Formula, Symmetry, Case, Method, Result
1T-hafnium(IV) selenide, -, +1.5% biaxial strain in the (0001) plane, DFT-LDA, lowest optical phonon frequency at Γ (imaginary shown as negative) 96.70 cm-1
MgSn2Cd3O6, P4mm, -, DFT-LDA, formation energy per atom -1.15 eV/atom